First-principles data

LAK on r2SCAN geometries run on amorphous mixed oxide of indium, gallium and zinc in the atomic proportions 3:2:1, Ga atom (bonded to 5 O; 3.08 Å from the defect) at interstitial H (charge +1; as a hydroxyl; nearest metals Ga at 2.4 Å, Zn at 2.5 Å, Ga at 2.8 Å, Zn at 2.9 Å and Ga at 3.1 Å) (remark: such values missed their lab check; a learned potential made the glass) finished: ⁷¹Ga QCC (C_Q) = 5.6 MHz
ωB97M-V/SMD//B3LYP-D4 run on first transition state in the aqueous cleavage of the Zn-O bond of Zn(OH)(H2O)2-OZn(OH)(H2O)2 (a cluster model of an oxide of In, Ga, Zn or Sn, such as IGZO or ITO) by HBr, 3 further explicit waters, etchant at 1 mol/L, its parts already together, a path on which the metal first binds the new group; at this point: Zn-Br forms finished: Wiberg bond index of the Zn–O bond to the leaving group = 0.19, partial charge on the central Zn from IAO population analysis = 1.54 e, IAO charge on the leaving O = -1.16 e, Wiberg bond order of the Zn–Br bond being formed = 0.07
LAK on r2SCAN geometries run on non-crystalline In-Ga oxide of metal composition In:Ga = 1:1, O atom (bonded to 2 In and 1 Ga; 2.78 Å from the defect) at an O vacancy (charge 0; the missing O was bonded to 3 In and 1 Ga; nearest metals Ga at 1.6 Å, In at 2.1 Å, In at 2.3 Å, In at 2.6 Å and In at 3.2 Å) (remark: such values missed their lab check; a learned potential made the glass) finished: C_Q (e²qQ/h) of ¹⁷O = 5.03 MHz
r2SCAN meta-GGA run on non-crystalline In-Ga oxide of metal composition In:Ga = 2:1, In atom (bonded to 5 O; 2.76 Å from the defect) at interstitial H (charge -1; as a hydroxyl; nearest metals In at 2.8 Å, In at 2.8 Å, In at 3.0 Å, In at 3.0 Å and In at 3.2 Å) (remark: not checked against measurements; a learned potential made the glass; metals trap two of the electrons, and in HSE06 such forms are almost never as stable as charge +1; includes a lasting rearrangement of the glass; without the cell's charged background, about 0.2 eV higher per unit of positive charge; with the core hole its sign may differ) finished: initial-state In 1s core-level binding energy shift relative to the In average in the defect-free film = -0.01 eV, change in the atom's initial-state In 1s binding energy on introducing the defect = -0.05 eV